ordered CuCNSe0.25S0.75 in R3m, no. 160; PBEsol+U (remark: doubtful: it includes the strain energy of another functional's geometry); mixing energy relative to CuCNS and CuCNSe in the R3m structure: 1.395 meV/atom
ordered CuCNSe0.5S0.5 in Pm, no. 6; PET-OMat-S (machine-learned potential); mixing energy relative to CuCNS and CuCNSe in the R3m structure: 2.141 meV/atom